Calculated properties

Q: What does revPBE give for RbGaF₄ in I4̄m2, no. 119?
A: The hole effective mass (harmonic mean over directions) is 5.207 m0.

Task: estimate the SevenNet-0 (machine-learned potential) result for WMo in Cmme, no. 67 (-0.8% (001) biaxial strain).
Answer: lowest zone-center optical phonon frequency (negative if imaginary) 59.72 1/cm

Q: What does GGA-PBEsol give for Pt₃Zn₃Al₂ in R3m, no. 160?
A: The density is 10.92 g/cm^3, the mean NN distance is 2.488 angstrom, the a is 4.125 angstrom, the lattice parameter c is 25.85 angstrom and the mean distance between the Al site and its first-shell neighbors is 2.670 angstrom.

Q: What does GGA-PBEsol give for Fe₂AsCl in P6̄m2, no. 187 (remark: doubtful)?
A: The lattice parameter c is 5.597 angstrom and the Cl-site bond length averaged over the 6 nearest neighbours is 2.644 angstrom.